compound; case; method; remark; result
α-cristobalite SiO2(101) terminated by 4.9 non-geminal single silanol groups per nm²; "reaction O-SiMe2(NMe2)* + H2 → O-SiHMe2* + HNMe2 (co-reactant's ligand exchange; following O-H* + SiMe2(NMe2)2 → O-SiMe2(NMe2)* + HNMe2; the grafted Si is bonded to one O of the surface), lateral cell area of 1.63 nm²"; rev-vdW-DF2//r2SCAN+rVV10; r2SCAN+rVV10 missed its lab check on barriers; "ΔE‡ (from the adsorbed state) 2.09 eV; apparent barrier referenced to separated reactants 2.02 eV; barrier for the back reaction of the adsorbed products 1.25 eV"
fluorinated wz-ZnO(10-10), 11.9 F nm⁻²; ligand transfer F* + SiCl4 → Cl* + SiFCl3, which hands Cl to a top Zn atom (originally bonded to 4 F and 1 O), A = 1.34 nm² per surface cell; rev-vdW-DF2//r2SCAN+rVV10; "r2SCAN+rVV10 missed its lab check on barriers; the surface is metastable, as it has a lower form"; "barrier height measured from the adsorbed state 0.60 eV; energy of the TS referenced to the separated reactants 0.23 eV; E_TS − E_products(ads) 1.53 eV; overall barrier including desorption (largest rise from any state to a later one) 0.60 eV"
clean Si(001)-2×1, strained by +3.0% in its plane; reaction GeH4(g) → GeH3* + H* (dissociative adsorption) at the two atoms of one dimer (bare Si and bare Si), 2.51 nm² cell; r2SCAN+rVV10; this method missed its lab check on barriers; "ΔE‡ (from the adsorbed state) 0.28 eV; apparent barrier referenced to separated reactants -0.20 eV; reverse activation energy 2.24 eV; overall reaction barrier, maximum energy rise from any state to a subsequent state 0.28 eV"
bare ruthenium(0001); "reaction HexSH → C6H13S* + H* (by C-H scission; HexSH = hexanethiol), slab cell with a surface area of 1.01 nm²"; rev-vdW-DF2//r2SCAN+rVV10; "r2SCAN+rVV10 missed its lab check on barriers; a lower path may exist"; "barrier height measured from the adsorbed state 0.64 eV; transition-state energy referenced to the reactants at infinite separation -1.33 eV"